First-principles data

crystal	case	method	remark	result
neutral hydrolysis of the Si–O bond in SiF$_{3}$-OPO(OH)$_{2}$ (a cluster model of phosphosilicate glass) in aqueous solution	associative mechanism, in pure water, 3 extra water molecules treated explicitly	r2SCAN-D4/SMD//B3LYP-D4	this method missed its lab check	Gibbs energy of the second intermediate relative to the separated reactants (adduct, 25 °C) -51.4 kJ/mol
the aqueous cleavage of the Hf-O bond of Hf(OH)3-OTi(OH)3 (a cluster model of doped or mixed HfO2) by HF	3 further explicit waters, etchant at 1 mol/L, a path on which the metal first binds the new group	ωB97M-V/SMD//B3LYP-D4	this method missed its lab check; includes the metal's uptake of water; the metal may hold too few waters; forms with a further bridge, which can be much lower, were left out	Gibbs energy of the second intermediate relative to the separated reactants (with the bond whole and a new group other than water on the metal, 25 °C) -85.3 kJ/mol